First-principles data

RPBE on rescaled r2SCAN geometries gives the Zn-F pair (Zn on Cu's site and F on Cu's site) in Cu in Fm-3m (108-site supercell) (remark: not checked against measurements; only an order of magnitude, with no vibrational entropy) a base-10 logarithm of the mass-action constant for pair formation at 100 °C (dilute solution, concentrations per host atom) of 1.9 and a base-10 logarithm of the mass-action constant for pair formation at 400 °C (dilute solution, concentrations per host atom) of 1.3.
r²SCAN gives Ge-on-In substitution at the P-core perfect 60° dislocation of indium phosphide in F-43m (Burgers vector 1/2⟨110⟩, line along ⟨110⟩, glide plane (111), core structure: glide set, with a 5/7 ring and a single period, one defect per 16.7 Å of line) a dNN(Ge) at the dislocation core, q = +1 of 2.32 Å, a Löwdin Q(Ge), core site, charge state +1 of 0.33 e, a distance from the dislocation core center to the most stable site, q = +1 of 3.0 Å and a percentage excess in Voronoi volume, in the pristine core, at its preferred site in charge state +1 of -6.5 %.
HSE06 predicts that Pt incorporated on the Ta sublattice (Pt_{Ta}) in orthorhombic tantalum(V) nitride (occupying 8f with 6 N neighbours at an average 2.09 Å) has a r_min(Pt–N), charge state q = +3 of 2.02 Å, an off-centre displacement of the Pt atom at charge +3 of 0.13 Å, a r_min(Pt–N), charge state q = -1 of 2.05 Å, an off-centre displacement of the Pt atom at charge -1 of 0.11 Å, a r_min(Pt–N), charge state q = -3 of 2.01 Å and an off-centre displacement of the Pt atom at charge -3 of 0.74 Å.
DD-RSH-CAM predicts that In on Hf's site in HfO2 in P42/nmc has an off-centre displacement of the In atom at charge +1 of 0.14 Å.
rev-vdW-DF2 gives Mn_Co at the CoSi2(111) (Si-terminated)/bilayer-graphene coincidence interface (interfacial area of 1.10 nm² per solute, 3:7 surface-cell matching, rotated 10.9°, strains of 0.1% and 0.1% applied to the graphene) (remark: not checked against measurements; an idealized interface, with no sites tried inside the graphene) a minimum segregation energy over all sites, relative to a substitutional site in bulk CoSi2 (negative if bound) of -0.12 eV.
RPBE//r2SCAN+rVV10 predicts that the etch step (*O)2SiF2 + CF3(g) → (*O)SiF2(CF3) + *O• (CF3• breaking the Si-O back bond, from the Si side) on SiO2(0001) (α-quartz) bearing 9.7 F nm⁻² (1.44 nm² surface cell) (remark: r2SCAN+rVV10 missed its lab check on barriers; semilocal DFT tends to lower or remove radicals' barriers) has an E(TS) − E(adsorbed state) of 2.75 eV, an ETS relative to the separated reactants of 2.93 eV, a backward reaction barrier of 0.04 eV and an overall activation barrier (maximum energy increase from any state to a subsequent one) of 2.93 eV.
r2SCAN+rVV10 predicts that wurtzite-structure GaN with 16.7% of its cation sites occupied by In (ε = +3% (biaxial), (0001) film, Ga40In8N48 SQS supercell, collective wurtzite-to-wurtzite inversion via the layered-hexagonal geometry) (remark: this method missed its lab check; real films switch at far lower fields) has an intrinsic coercive field from max. dE/dP along the path, forward switching of 33.1 MV/cm and an intrinsic coercive field from the maximum slope of the switching path, backward of 33.0 MV/cm.
PBEsol on HSE06 geometries predicts that an O vacancy (charge 0; 0.7 Å into the amorphous SiO2 from the interface at the C face (000-1) of 4H-SiC; nearest its centre are Si at 1.2 Å, C at 1.2 Å and O at 2.1 Å) in a stack of 4H-SiC slab with SiO2-covered polar surfaces (remark: atoms' shifts narrowly missed their lab check; one small model of the interface) has a defect-induced ΔEB(C 1s) (initial state, one atom 3.2 Å from the defect center, lower of 2 distinct values there) of -0.20 eV, a defect-induced initial-state C 1s binding-energy shift for one atom 3.2 Å from the defect center (higher-valued of 2 site types at that distance) of 0.05 eV and an initial-state O 1s BE with the defect minus that without it, for one atom 3.3 Å from the defect center of -0.06 eV.
r²SCAN predicts that an extra He atom in amorphous W2N (in one cell, at the highest saddle of the easiest endless path, with nearby atoms W 1.85, W 2.04, N 2.27 Å away) (remark: a learned potential made the glass; no mode is imaginary here, as the unstable one also moves the host) has a lowest of the three He vibrational frequencies with host atoms fixed of 291 cm^-1, a He local vibrational mode (LVM) frequency (middle of three, fixed host) of 397 cm^-1 and a highest of the three He vibrational frequencies with host atoms fixed of 821 cm^-1.
LAK on r2SCAN geometries gives a Zn atom (bonded to 5 O; 3.70 Å from the defect) at interstitial H (charge -1; as H on metal; nearest metals Zn at 1.6 Å, In at 2.2 Å, Zn at 2.6 Å, Ga at 2.7 Å and Ga at 3.1 Å) in amorphous mixed oxide of indium, gallium and zinc in the atomic proportions 1:3:6 (remark: such values missed their lab check; a learned potential made the glass; usually not the lowest form at this charge; includes a lasting rearrangement of the glass) a ⁶⁷Zn quadrupolar coupling constant C_Q of 13.1 MHz.
harmonic transition-state theory on optB88-vdW//rev-vdW-DF2 gives the reaction N2H4* → 2 NH2* on Rh(211) precovered with 5.6 Cl per nm² (1.07 nm² cell) (remark: the same calculation in rev-vdW-DF2 missed its lab check on clean surfaces' barriers) a log10 k_fwd (s⁻¹) at 200 °C of 7.5, a log10 k_fwd (s⁻¹) at 300 °C of 8.7, a log10 k_fwd (s⁻¹) at 400 °C of 9.6 and a base-10 logarithm of the per-site reverse rate constant in s⁻¹ at 300 °C and unit coverages of 1.0.
r2SCAN+rVV10 predicts that the reaction Si-C + H2S → Si-SH + H-C of one molecule with one Si-C bond in hydrogenated amorphous SiC with 42 atomic percent hydrogen (simulated as Si40C44H60) (for cleavage of one typical Si–C bond of length 1.9 Å, Si center bound to 4 C, departing C bound to 2 H and 2 Si, angles at C of 106°, 108° and 109° to the bond) (remark: the glass is a bond-switching model; other bonds change too; the highest of 2 saddles; rough, as the saddle's unstable mode wasn't resolved) has a ZPE of the transition state minus that of the free gas and the empty glass of 0.13 eV.
PBE0-D3(BJ)//ωB97X-D3(BJ) predicts that the gas-phase dissociative ionization e⁻ + Mg(tBu)2 → Mg(tBu) + tBu⁺ + 2 e⁻ (remark: not checked against measurements) has a thermodynamic threshold (T = 0 K) of 8.44 eV.
r2SCAN+rVV10//rev-vdW-DF2 predicts that the reaction Si2H6* → 2 SiH3* on Si-terminated tetragonal MoSi2(112) precovered with 3.6 (Cp) per nm² (surface cell area 1.65 nm²) (remark: the same calculation in rev-vdW-DF2 missed its lab check on clean surfaces' barriers; the barrier may be too high, as the path starts above the reactants' lowest state; the layer rearranges into a higher form than its reference, and a lower one may exist; the search may have missed a lower arrangement of the layer; the clean surface's cell may differ in width) has a ΔEa,app (covered − clean), with gas-phase reference states of 1.10 eV.
HSE06-D3(BJ)//r2SCAN+rVV10 with a ωB97M-V cluster correction predicts that the etch step (*Ge)SiCl3 + HF(g) → *GeH + SiCl3F(g) (HF breaking the last Si-Ge back bond) on H/Ge(111) at a coverage of one H on every top-layer Ge atom (1.25 nm² surface cell) (remark: r2SCAN+rVV10 missed its lab check on barriers) has an E_act (adsorbed reactants → TS) of 2.02 eV, an ETS (relative to separated reactants) of 1.84 eV and an activation energy of the reverse reaction starting from the adsorbed products of 2.86 eV.
optB88-vdW//rev-vdW-DF2 gives CH2OH(ads) → CHOH(ads) + H(ads) on RuAl(110) with mixed Al/Ru termination (remark: not checked against measurements) a reaction energy with each species adsorbed separately of -0.57 eV.
r2SCAN + one-dimensional multiphonon theory with HSE06 coupling gives the vacancy–C complex (V_{N}–C_{Si}) in β-silicon nitride (N site with 3 Si ligands, mean bond length 1.74 Å, net spin moment 0 μB when the charge is -1 and 1 μB when it is -2, metastable geometry at charge -2) (remark: such values missed their lab check badly, and real capture can be far faster) a direct NMP electron capture cross section, 300 K, charge state -1 of 2.1e-19 cm².
LAK on r2SCAN geometries predicts that substitutionally C-doped InAlP2 (P-4m2, 6.25% of P sites, 1.4×10²¹ cm⁻³) (atomically ordered alloy, neutral dopants on a regular lattice, r2SCAN cell of the dopant-free crystal, SOC off) (remark: not checked against measurements) has a hole–dopant coupling strength (RMS matrix element × cell volume, Δk = 0.78 Å⁻¹, 0.21 eV from the VBM) of 3 eV Å³.
r2SCAN on PBEsol geometries predicts that germanium atoms randomly occupying aluminum lattice sites in copper dialuminide in I4/mcm (9% of Al sites, equivalent to 6.2 per 100 total lattice sites) has an approximate Cu share of the projected DOS at the Fermi level of 52 %, an approximate Al share of the projected DOS at the Fermi level of 39 % and an approximate Ge share of the projected DOS at the Fermi level of 8 %.
r²SCAN predicts that Y on Al's site next to interstitial O in alpha-Al2O3 in R-3c (charge 0) (remark: such values missed their lab check) has an initial-state O 1s core-level binding energy shift relative to the pristine crystal for an atom 1.2 Å from the defect center of 1.25 eV, an initial-state O 1s core-level binding energy shift relative to the pristine crystal for an atom 1.8 Å from the defect center of -0.57 eV, an initial-state O 1s core-level binding energy shift relative to the pristine crystal for an atom 2.0 Å from the defect center of -0.46 eV, an initial-state O 1s core-level binding energy shift relative to the pristine crystal for an atom 2.1 Å from the defect center of -0.21 eV, an initial-state O 1s core-level binding energy shift relative to the pristine crystal for an atom 2.2 Å from the defect center of 2.46 eV and an initial-state O 1s core-level binding energy shift relative to the pristine crystal for an atom 2.6 Å from the defect center of 0.19 eV.
r2SCAN on HSE06 geometries gives the La–Al complex (La_{Hf}–Al_{Si}) in hafnium silicate in I41/amd (charge -1, spin 1/2, about C1 symmetry, nucleus: O with 1 Si at 1.64 Å and 2 Hf at 2.13 to 2.27 Å, 2.59 Å from the atom with the most spin) (remark: in a test radical the isotropic part was over 25% off the all-electron value) a Fermi contact hyperfine coupling a_iso of ¹⁷O of -12.9 MHz and an anisotropic ¹⁷O hyperfine coupling constant b (A∥ = a + 2b) of -4.25 MHz.
r²SCAN gives an added Nb atom in a-Ir45Ta55 (relaxed from the largest voids, site-averaged) (remark: this method missed its lab check; a learned potential made the glass; single hops understate the barrier to diffusion) an Em of the easiest single hop of 1.91 eV.
r2SCAN + T-matrix and Boltzmann transport gives Ru at an interstitial site (Ru_{i}) in diamond cubic silicon in Fd-3m (charge state 0, 2 unpaired spins, defect concentration 1e20 cm⁻³, at 300 K in the relaxation time approximation) (remark: this method missed its lab check; leaves out scattering by the defect's spin or reorientation) a frequency up to which the spectral thermal conductivity integrates to 50% of κ_lat of 1.5 THz and a phonon mean free path ℓ at which the normalised accumulated κ is 50% of 910 nm.
r2SCAN molecular dynamics gives the recoil ejection of AlF from the surface of clean Al(110) surface after addition of 13.3 F/nm² (AlF incl. shared ligands, outward surface-normal recoil of 12.36 eV (one trajectory), 1 Al-Al, 5 Al-F, 1 F-Al surface bonds, Al 2.37 Å below the top atom, 0.90 nm² cell, 0 K) a vertical displacement of AlF at 7.68 fs of 0.53 Å, a vertical displacement of AlF at 16.6 fs of 1.06 Å, a vertical displacement of AlF at 27.33 fs of 1.57 Å, a vertical displacement of AlF at 39.33 fs of 2.02 Å, a vertical displacement of AlF at 55.7 fs of 2.51 Å and a vertical displacement of AlF at 76.85 fs of 3.04 Å.
RPBE on rescaled r2SCAN geometries gives F at a vacancy trap on the Ru sublattice of ruthenium dioxide in P42/mnm (remark: not checked against measurements; run without spin, though r2SCAN would give the crystal moments) a log₁₀ cv for 50% F trapping at 100 °C (cv in vacancies per host atom) of -26.6, a log₁₀ cv for 50% F trapping at 400 °C (cv in vacancies per host atom) of -14.6 and a log₁₀ cv for 50% F trapping at 800 °C (cv in vacancies per host atom) of -9.1.
binary-encounter-Bethe (BEB) theory on G0W0 levels//ωB97X-D3(BJ) predicts that gaseous SiH2MeCl (name: chloro(methyl)silane) (remark: not checked against measurements) has a Maxwellian electron-impact ionization rate coefficient at Te = 2 eV of 1.6e-16 m³/s, a Maxwellian electron-impact ionization rate coefficient at Te = 3 eV of 1.7e-15 m³/s, a Maxwellian electron-impact ionization rate coefficient at Te = 5 eV of 1.3e-14 m³/s and a Maxwellian electron-impact ionization rate coefficient at Te = 10 eV of 7.3e-14 m³/s.
ωB97M-V/SMD//B3LYP-D4 predicts that the breaking of the Sn-O bond in a cluster model of SnO2, Sn(OH)3-OSn(OH)3, on reaction with HF2⁻ in the aqueous phase (no further explicit solvent waters, etchant at 1 M, metal binds the new group first) (remark: this method missed its lab check; the metal has fewer neighbors than in many solids, so may react far more easily than its film; the metal may hold too few waters; with so few waters the barrier may be far off; ωB97M-V's barriers on metals are below measured ones; forms with a further bridge, which can be much lower, were left out) has a gas-phase electronic energy component of the Gibbs free energy of activation at 25 °C of 52.1 kJ/mol, a continuum solvation contribution to the Gibbs energy of activation at 25 °C of 12.0 kJ/mol, a ZPE contribution to ΔG‡ at 25 °C of -11.4 kJ/mol, a thermal enthalpy correction to ΔG‡ (excluding ZPE) at 25 °C of -2.0 kJ/mol and an entropy term (-TΔS) of the free energy barrier at 25 °C of 2.0 kJ/mol.
DD-PBE0 on HSE06 geometries gives Li on Al's site next to Ti on Al's site in wurtzite AlN in P63mc (charge -2, spin 1/2, about Cs symmetry, nucleus: Ti with 4 N at 1.86 to 2.16 Å, part of the defect and with the most spin) (remark: transition-metal guests' couplings missed their lab check; the orbital term is left out, and may be large) a dipolar hyperfine constant T for ⁴⁷Ti (A∥ = a_iso + 2T) of 15.8 MHz.
B3LYP-D4/C-PCM gives the first transition state in the aqueous oxidation of the Si-Si bond of Si(OH)F-Si on an edge of a ten-atom cage cut from silicon and capped with H, as on a (100) face (a cluster model of silicon) by H2O2 with F⁻ (3 further explicit waters, etchant at 1 mol/L, its parts already together, multistep oxidation; at this point: Si-O forms and 2 H transfers) a Si–Si distance to the leaving group of 2.375 Å, a modulus of the imaginary frequency ωi of 516 cm^-1, a silicon–oxygen separation along the forming bond of 1.974 Å and an attack angle relative to the bond to the leaving group of 84 deg.
r²SCAN gives the 78 O atoms in amorphous In-Zn oxide (In:Zn = 1:5) (defect-free, quenched sample 4) (remark: not checked against measurements; a learned potential made the glass) a mean O 1s core-level binding-energy shift in the initial-state approximation for the 14 sites coordinated by 2 In and 2 Zn, referenced to the mean of all O sites of 0.11 eV, a mean O 1s core-level binding-energy shift in the initial-state approximation for the 3 sites coordinated by 1 In and 2 Zn, referenced to the mean of all O sites of -0.27 eV, a mean O 1s core-level binding-energy shift in the initial-state approximation for the 25 sites coordinated by 1 In and 3 Zn, referenced to the mean of all O sites of -0.03 eV and an initial-state O 1s core-level shift (CLS) from the mean binding energy of all O sites, averaged over the 31 with 4 Zn nearest neighbours of 0.00 eV.
ωB97X-D3(BJ) gives the protolytic elimination of HCl from RuCl4 + HCOOH to form Ru(HCOO)Cl3 in the gas phase (remark: a ground state's spin is unsure) a first reactant's reacting Ru–Cl bond length of 2.16 Å, a MBO(Ru–Cl) for the reacting bond in the first reactant of 1.10 and a Hirshfeld charge q_Ru in reactant 1 of 0.51 e.
RPBE predicts that the asymmetric Σ17 (1 -5 5)/(-7 -1 1) boundary between fluorite CoSi2 grains misoriented by 61.9° with carbon in interstitial boundary sites (site ranked 3 of 107 by stability with a machine-learned interatomic potential (1 = most stable), 0.99 solute atoms/nm²) (remark: not checked against measurements; may depend on the cell's size) has an energy change on segregation from the most stable site in bulk CoSi2 (negative for binding) of -0.56 eV.